Computed values

Within HSE06 ΔSCF on r²SCAN geometries, the H_i–N_Ge pair in Ge (at the measured lattice, charge 0, atom: Ge with 1 N at 2.08 Å and 3 Ge at 2.43 to 2.51 Å, 2.1 Å from the defect) (remark: such values missed their lab check; one k-point can split like atoms by about 0.3 eV) is found to have a change in germanium 2p binding energy from its perfect-crystal value of 0.64 eV.